DFT results

formula, symmetry, system, theory, remark, result
amorphous In-Ga-Zn oxide (In:Ga:Zn = 1:4:1), -, "In atom (bonded to 6 O; 2.84 Å from the defect) at interstitial H (charge +1; as a hydroxyl; nearest metals Zn at 2.4 Å, Ga at 2.5 Å, Ga at 2.5 Å, In at 2.7 Å and In at 2.8 Å)", r2SCAN, "not checked against measurements; a learned potential made the glass; without the cell's charged background, about 0.2 eV higher per unit of positive charge; with the core hole its sign may differ", "initial-state ΔBE(In 1s) vs. the In mean in the defect-free film 0.05 eV; In 1s binding energy shift in the initial-state approximation, relative to the same atom without the defect 0.35 eV"
amorphous In-Ga-Zn-O (In:Ga:Zn = 2:1:1), -, "O atom (neighbours Ga at 1.82 Å (which has 4 O), In at 2.13 Å (6 O), In at 2.31 Å (5 O); 2.36 Å from the defect) at an O vacancy (charge 0; the missing O was bonded to 2 Ga and 1 Zn; nearest metals Ga at 1.4 Å, Ga at 1.5 Å, Zn at 2.1 Å, Ga at 2.8 Å and Ga at 3.7 Å)", r²SCAN with half a core hole, such values missed their lab check; a learned potential made the glass, O K-edge onset energy relative to that of the same atom in the defect-free cell -0.11 eV; O K-edge absorption centroid shift relative to the same atom without the defect -0.26 eV
"polar o-phase HfO₂ (Pca21, No. 29) with anion-site fractions of 1.56% N and 1.56% F", -, "stress-free Hf₃₂O₆₂NF supercell, uniform polarization switching through the Pbcm phase, oxygen passing through the cation planes", r2SCAN, the same calculation in r2SCAN+rVV10 missed its lab check; real films switch at far lower fields, "intrinsic coercive field for forward switching, from the steepest slope of the energy path 20.1 MV/cm; Ec (intrinsic, max. path slope, backward) 20.1 MV/cm"
Ge4SeS3, P-1, "Li on Ge's site, an ordered alloy, on the 2i site with 3 S neighbours at a mean 2.44 Å", r²SCAN+rVV10, -, Bader charge on Li for defect charge state q = -1 0.89 e
"amorphous HfO₂ slab, bare before 7.5 HBr per nm² were added", -, "recoil ejection of Br from the surface, kick along the outward normal to the Br atom, which has no covalent bonds to the surface and lies 2.23 Å below the highest atom, 1.19 nm² cell at 0 K, one trajectory after a recoil of 5.44 eV", r²SCAN molecular dynamics, a learned potential made the glass, Br restoring force (t = 119.8 fs) 0.51 eV/Å; Br restoring force (t = 142.3 fs) 0.37 eV/Å; Br restoring force (t = 164.8 fs) 0.27 eV/Å
layered hexagonal (held flat) AlN with Ca on 16.7% of the cation sites and Si on 16.7% of the cation sites, -, "clamped to the wurtzite phase's (0001) plane at +1% biaxial strain, one quasi-random Al32Ca8Si8N48 cell", PBEsol, not checked against measurements, lattice parameter a 3.219 Å; cell length c 4.543 Å
the aqueous cleavage of the Si-N bond of SiF3-N(SiH3)2 (a cluster model of silicon nitride) by HF, -, "2 further explicit waters, etchant at 1 mol/L, associative path", ωB97M-V/C-PCM//B3LYP-D4, this method missed its lab check, Gibbs free energy of the reactant complex relative to the separated reactants at 25 °C 34.6 kJ/mol; activation free energy ΔG‡ from the isolated reactants to TS1 at 25 °C (H transfer with formation of the Si-F bond) 42.7 kJ/mol; free energy of intermediate 1 (adduct) at 25 °C with respect to the separated reactants 32.2 kJ/mol; Gibbs free energy of TS2 (2 H transfers) relative to the separated reactants at 25 °C 40.5 kJ/mol; free energy of intermediate 2 (an adduct) with respect to the isolated reactants at 25 °C 7.7 kJ/mol; Gibbs free energy of TS3 (Si-O bond formation) relative to the separated reactants at 25 °C 16.0 kJ/mol
La₂Si₂O₇ in the amorphous state, -, "reaction La-O + H2 → La-H + H-O of one molecule with one La-O bond, for cleavage of one typical La–O bond of length 2.64 Å, La center bound to 8 O, departing O bound to 1 Si and 3 La, angles at O of 94°, 98° and 113° to the bond", r²SCAN+rVV10, not checked against measurements; a learned potential made the glass; the search is unsure in glasses with a metal, energy of the unreacted molecule adjacent to the bond vs. the isolated molecule and guest-free glass 0.04 eV
amorphous Ga-Zn oxide (Ga:Zn = 5:1), -, "O atom (bonded to 2 Ga and 2 Zn; 2.87 Å from the defect) at interstitial H (charge +1; as a hydroxyl; nearest metals Ga at 2.4 Å, Ga at 2.5 Å, Ga at 2.9 Å, Ga at 3.0 Å and Ga at 3.0 Å)", r2SCAN, "such values missed their lab check; a learned potential made the glass; the sign means little, as η is near 1", C_Q(¹⁷O) 2.16 MHz; quadrupolar asymmetry 0.93
"S substituted for the threefold N of a dangling bond backed by two Al and one Ga, near the interface of SiO₂ with the polar faces of Al₀.₂₅Ga₀.₇₅N", -, "1.0 Å deep in Al₀.₂₅Ga₀.₇₅N, interface 2, N-face (0001̄) Al₀.₂₅Ga₀.₇₅N/SiO₂", HSE06, one site in one model; the defect moves or rebonds away from this site, "total spin magnetisation in charge state +2 0.00 Bohr magnetons; minimum bond length at the S atom (S–O bond), charge state +2 1.676 Å; IAO partial charge on S (charge state +2) 0.36 e"
polar orthorhombic (Pca21) Hf0.5Zr0.5O2 with La on 12.5% of the cation sites and compensating vacancies on 3.12% of the O sites, -, "(111) film at 0% biaxial strain, one quasi-random Hf14Zr14La4O62 cell, uniform polarization reversal with oxygen crossing the cation planes, through Pbcm", r²SCAN+rVV10, includes an atom's hop to another site, "average anion displacement during polarization switching, measured against the cations 0.815 Å; mean effective charge of an anion over its switching displacement -2.01 e"
the reactant complex of the gas-phase ligand exchange V(N(CH3)2)4 + AlCl3 → V(N(CH3)2)3Cl + Al(N(CH3)2)Cl2, -, doublet, ωB97M-V//ωB97X-D3(BJ), not checked against measurements, ΔH_298 with respect to the isolated reactants -179.8 kJ/mol
Ga-Zn-O in the amorphous phase (Ga:Zn at. ratio 1:5), -, "O atom (bonded to 2 Ga and 2 Zn; 3.18 Å from the defect) at an O vacancy (charge +2; the missing O was bonded to 1 Ga and 2 Zn; nearest metals Zn at 1.8 Å, Zn at 1.8 Å, Ga at 2.9 Å, Zn at 3.1 Å and Zn at 3.5 Å)", r2SCAN, such values missed their lab check; a learned potential made the glass, C_Q(¹⁷O) 1.11 MHz; quadrupolar asymmetry 0.74
the aqueous cleavage of the Si-F bond of Si(SiH3)3-F (a cluster model of silicon after a halogen's etch) by acid hydrolysis with H3O⁺, -, "6 further explicit waters, etchant at 1 mol/L, direct path with no adduct", B3LYP-D4/C-PCM, "this method missed its lab check; probably too high, as the hydronium must stay beside the bond", "Gibbs free energy rise ΔG (25 °C, between the two barrier-defining points of ωB97M-V) 72.6 kJ/mol"
Zn_Si near the a-SiO₂/a-InGaZnO₄ interface (model 2), -, "1.6 Å from interface 2 in a-SiO₂, coordinated by 4 O", HSE06, one site in one model; a metastable level; includes a wider rearrangement of the stack; not converged with the cell's size; this method missed its lab check; includes rebonding, ΔQ (0/-1) 28.7 amu^½ Å
α-cristobalite SiO₂(101) with 4.9 single Si-OH groups per nm², -, "etch step (*O)3SiF + HF(g) + H2O(g) → (*O)2SiF2 + *OH + H2O(g) (HF breaking the Si-O back bond, with H2O as the proton's relay; biaxially strained by +4%), periodic surface cell, 1.76 nm² in area", r²SCAN+rVV10, this method missed its lab check on barriers, "reaction barrier with respect to the adsorbed reactant 0.95 eV; relative energy of the transition state, with the separated reactants as zero -0.48 eV; activation energy of the reverse reaction, measured from the adsorbed products 0.61 eV; effective activation energy Ea,eff (largest uphill climb from any state to a later one, desorption included) 1.02 eV"